Ru(0001) (clean surface), reaction Ta(NtBu)(NMe2)3 → Ta(NMe2)3* + NtBu* (Ta(NtBu)(NMe2)3 = (tert-butylimido)tris(dimethylamido)tantalum), in-plane cell area 1.01 nm² | optB88-vdW//r2SCAN+rVV10 (remark: not checked against measurements) | final-state energy with products adsorbed, relative to reactants at infinite separation -3.16 eV
CCCC* + C2* formation from open-chain C6* on the Mo(110) slab, chain-C6: a chain of bare carbon atoms | RPBE//rev-vdW-DF2 (remark: not checked against measurements) | reaction energy relative to isolated adsorbed species, without coadsorbate interactions -0.91 eV